Calculated properties

At the r2SCAN+rVV10 level, orthorhombic RhOF (No. 59) shows an electrons per atom (filled shells, Rh 4d) of 7.2, a band centre from the valence band top (filled shells, Rh 4d) of -2.68 eV, an electrons per atom (filled shells, O 2p) of 4.8, a band centre from the valence band top (filled shells, O 2p) of -5.62 eV, an electrons per atom (filled shells, F 2p) of 5.5 and a band centre from the valence band top (filled shells, F 2p) of -5.30 eV. At the r²SCAN level, orthorhombic Zn4Cu5Ca2 (No. 69) shows an electrons per atom (filled shells, Cu 3d) of 9.8, a band centre from the Fermi level (filled shells, Cu 3d) of -3.10 eV, an electrons per atom (filled shells, Zn 3d) of 10 and a band centre from the Fermi level (filled shells, Zn 3d) of -7.48 eV. At the r²SCAN level, tetragonal In2CuAgS4 (No. 121) shows an electrons per atom (filled shells, In 5p) of 1.5, an electrons per atom (filled shells, S 3p) of 4.8 and a band centre from the valence band top (filled shells, S 3p) of -3.70 eV. According to r2SCAN+rVV10, C12H14O16Zn3 (P-1) has an electrons per atom (filled shells, Zn 3d) of 10, a band centre from the valence band top (filled shells, Zn 3d) of -4.09 eV, an electrons per atom (filled shells, H 1s) of 0.5, a band centre from the valence band top (filled shells, H 1s) of -5.50 eV, an electrons per atom (filled shells, C 2p) of 2.3 and a band centre from the valence band top (filled shells, C 2p) of -5.18 eV. According to r²SCAN, CaLaZnSi3 (Fmmm) has an electrons per atom (filled shells, La 5d) of 2.5, a band centre from the Fermi level (filled shells, La 5d) of -2.47 eV, an electrons per atom (filled shells, La 4f) of 0.2, a band centre from the Fermi level (filled shells, La 4f) of -2.07 eV, an electrons per atom (filled shells, Zn 3d) of 9.9 and a band centre from the Fermi level (filled shells, Zn 3d) of -8.18 eV. According to r2SCAN+rVV10, cubic In3Te4 (No. 215) has an electrons per atom (filled shells, In 5s) of 1.3, a band centre from the Fermi level (filled shells, In 5s) of -6.78 eV, an electrons per atom (filled shells, In 5p) of 1.7, an electrons per atom (filled shells, Te 5s) of 1.7, a band centre from the Fermi level (filled shells, Te 5s) of -12.36 eV and an electrons per atom (filled shells, Te 5p) of 4.3. At the r²SCAN level, triclinic Fe2LaCaGe4 (No. 1) shows an electrons per atom (filled shells, Ge 4s) of 1.5, a band centre from the Fermi level (filled shells, Ge 4s) of -8.84 eV, an electrons per atom (filled shells, Ge 4p) of 3.1 and a band centre from the Fermi level (filled shells, Ge 4p) of -3.00 eV. According to r2SCAN+rVV10, triclinic C18H24K2O8S2 (No. 2) has an electrons per atom (filled shells, O 2p) of 4.9, a band centre from the valence band top (filled shells, O 2p) of -2.73 eV, an electrons per atom (filled shells, S 3p) of 1.5 and a band centre from the valence band top (filled shells, S 3p) of -6.16 eV. At the r2SCAN+U level, rhombohedral MnTi2P3O12 (No. 167) shows an electrons per atom (filled shells, Mn 3d) of 5.1, a band centre from the valence band top (filled shells, Mn 3d) of -4.23 eV, an electrons per atom (filled shells, Ti 3d) of 2.0, a band centre from the valence band top (filled shells, Ti 3d) of -5.22 eV, an electrons per atom (filled shells, P 3p) of 1.0 and a band centre from the valence band top (filled shells, P 3p) of -7.94 eV. At the r²SCAN level, monoclinic Ga21Ni10Yb4 (No. 12) shows an electrons per atom (filled shells, Yb 5d) of 2.4, a band centre from the Fermi level (filled shells, Yb 5d) of -3.71 eV, an electrons per atom (filled shells, Yb 4f) of 13.6, a band centre from the Fermi level (filled shells, Yb 4f) of -0.36 eV, an electrons per atom (filled shells, Ni 3d) of 8.9 and a band centre from the Fermi level (filled shells, Ni 3d) of -2.09 eV. According to r²SCAN, ScIn2F6 (P-1) has an electrons per atom (filled shells, F 2p) of 5.6 and a band centre from the Fermi level (filled shells, F 2p) of -5.39 eV. At the r2SCAN+rVV10 level, tetragonal C28H32ClCuN8S4 (No. 82) shows an electrons per atom (filled shells, N 2p) of 3.7, a band centre from the valence band top (filled shells, N 2p) of -6.75 eV, an electrons per atom (filled shells, H 1s) of 0.6, a band centre from the valence band top (filled shells, H 1s) of -7.30 eV, an electrons per atom (filled shells, Cu 3d) of 9.8 and a band centre from the valence band top (filled shells, Cu 3d) of -1.20 eV. According to r²SCAN, orthorhombic SnIn2MgBa (No. 44) has an electrons per atom (filled shells, Ba 5p) of 6.0, a band centre from the Fermi level (filled shells, Ba 5p) of -14.39 eV, an electrons per atom (filled shells, In 5s) of 1.2, a band centre from the Fermi level (filled shells, In 5s) of -6.09 eV, an electrons per atom (filled shells, In 5p) of 2.6 and a band centre from the Fermi level (filled shells, In 5p) of -2.88 eV. According to r2SCAN+rVV10, Rb2NaZnBi2 (Ibam) has an electrons per atom (filled shells, Rb 4p) of 6.0, a band centre from the Fermi level (filled shells, Rb 4p) of -12.03 eV, an electrons per atom (filled shells, Zn 3d) of 10, a band centre from the Fermi level (filled shells, Zn 3d) of -6.84 eV, an electrons per atom (filled shells, Bi 6s) of 1.8 and a band centre from the Fermi level (filled shells, Bi 6s) of -10.10 eV. According to r²SCAN, cubic SnNiFeTi (No. 216) has an electrons per atom (filled shells, Ti 3d) of 3.0, a band centre from the Fermi level (filled shells, Ti 3d) of -2.15 eV, an electrons per atom (filled shells, Fe 3d) of 7.0, a band centre from the Fermi level (filled shells, Fe 3d) of -2.01 eV, an electrons per atom (filled shells, Ni 3d) of 8.9 and a band centre from the Fermi level (filled shells, Ni 3d) of -2.32 eV. According to r²SCAN, orthorhombic Y3LaS4 (No. 65) has an electrons per atom (filled shells, La 5d) of 2.3, an electrons per atom (filled shells, La 4f) of 0.2, a band centre from the Fermi level (filled shells, La 4f) of -2.49 eV, an electrons per atom (filled shells, Y 4d) of 2.1, an electrons per atom (filled shells, S 3p) of 4.6 and a band centre from the Fermi level (filled shells, S 3p) of -5.32 eV. At the r²SCAN level, rhombohedral Pd2HfLa (No. 166) shows an electrons per atom (filled shells, Pd 4d) of 9.2 and a band centre from the Fermi level (filled shells, Pd 4d) of -3.62 eV. According to r²SCAN, trigonal AlFe8Ta2Ti (No. 156) has an electrons per atom (filled shells, Al 3p) of 2.6 and a band centre from the Fermi level (filled shells, Al 3p) of -3.73 eV. At the r²SCAN level, Li2PuAsN (I4/mcm) shows an electrons per atom (filled shells, Pu 6d) of 2.3, a band centre from the valence band top (filled shells, Pu 6d) of -3.21 eV, an electrons per atom (filled shells, Pu 5f) of 5.2, a band centre from the valence band top (filled shells, Pu 5f) of -1.08 eV, an electrons per atom (filled shells, As 4s) of 1.4 and a band centre from the valence band top (filled shells, As 4s) of -9.88 eV. According to r2SCAN+rVV10, orthorhombic cadmium selenide (No. 59) has an electrons per atom (filled shells, Cd 4d) of 10, a band centre from the valence band top (filled shells, Cd 4d) of -7.91 eV, an electrons per atom (filled shells, Se 4p) of 5.2 and a band centre from the valence band top (filled shells, Se 4p) of -1.92 eV. According to r2SCAN+rVV10, monoclinic potassium hexaiodotellurate (No. 14) has an electrons per atom (filled shells, K 3p) of 6.0, a band centre from the valence band top (filled shells, K 3p) of -12.85 eV, an electrons per atom (filled shells, Te 5s) of 2.0, a band centre from the valence band top (filled shells, Te 5s) of -11.29 eV, an electrons per atom (filled shells, Te 5p) of 3.2 and an electrons per atom (filled shells, I 5p) of 5.4. According to r²SCAN, tetragonal MnNdSbO (No. 129) has an electrons per atom (filled shells, Nd 5d) of 1.4, a band centre from the valence band top (filled shells, Nd 5d) of -4.26 eV, an electrons per atom (filled shells, Mn 3d) of 5.5, a band centre from the valence band top (filled shells, Mn 3d) of -3.24 eV, an electrons per atom (filled shells, Sb 5s) of 1.7 and a band centre from the valence band top (filled shells, Sb 5s) of -9.48 eV. According to r2SCAN+U, Bi4CoFe3O12 (P1) has an electrons per atom (filled shells, Fe 3d) of 5.7, a band centre from the valence band top (filled shells, Fe 3d) of -5.57 eV, an electrons per atom (filled shells, O 2p) of 5.1 and a band centre from the valence band top (filled shells, O 2p) of -2.73 eV. At the r2SCAN+rVV10 level, orthorhombic CoFr2Se2 (No. 72) shows an electrons per atom (filled shells, Co 3d) of 7.5, a band centre from the valence band top (filled shells, Co 3d) of -2.18 eV, an electrons per atom (filled shells, Se 4p) of 5.2 and a band centre from the valence band top (filled shells, Se 4p) of -1.99 eV.